DFT results

Within SevenNet-0 (machine-learned potential), P2Pb2O7 (Fd-3m) is found to have a wavenumber of the lowest-lying optical phonon at the Brillouin zone centre (negative if imaginary) of -456.4 cm⁻¹.
Within SevenNet-l3i5 (machine-learned potential), CaMnF₄ (I4/mcm, #140) ((001)-plane biaxial strain: +2.4%) is found to have a wavenumber of the lowest-lying optical phonon at the Brillouin zone centre (negative if imaginary) of -76.54 cm⁻¹.
Within PET-OMAD-S (machine-learned potential), Sc₃In₂AlN₆ (P3m1, #156) is found to have a wavenumber of the lowest-lying optical phonon at the Brillouin zone centre (negative if imaginary) of 81.62 cm⁻¹.
ZnTe (F-43m) (+2% biaxial strain in the (001) plane) was studied in MACE-MPA-0 (machine-learned potential), where its wavenumber of the lowest-lying optical phonon at the Brillouin zone centre (negative if imaginary) equals 158.1 cm⁻¹.
Within DFT-PBEsol, Ti₂VTa₂C₅ (R3̄m, #166) is found to have a wavenumber of the lowest-lying optical phonon at the Brillouin zone centre (negative if imaginary) of 102.1 cm⁻¹.
Within PET-OMat-S (machine-learned potential), GaAlAsSb (P3m1, #156) ((0001)-plane biaxial strain: -0.8%) is found to have a wavenumber of the lowest-lying optical phonon at the Brillouin zone centre (negative if imaginary) of 53.38 cm⁻¹.
Within DFT-PBE, BiFe₂AlO₆ (R3, #146) is found to have a wavenumber of the lowest-lying optical phonon at the Brillouin zone centre (negative if imaginary) of 109.5 cm⁻¹.
InGaN₂ (P3m1, #156) ((101̄0)-plane biaxial strain: -1%) was studied in DFT-PBEsol, where its wavenumber of the lowest-lying optical phonon at the Brillouin zone centre (negative if imaginary) equals 102.7 cm⁻¹.